Computed values

zinc chromite (#227) by r²SCAN → in-plane strain for the best simple symmetry-conserving match to the nickel (001) substrate 16.3 %
Sr2Cr3As2O2 (#139) by r²SCAN → in-plane strain for the best simple symmetry-conserving match to the nickel (001) substrate 14.0 %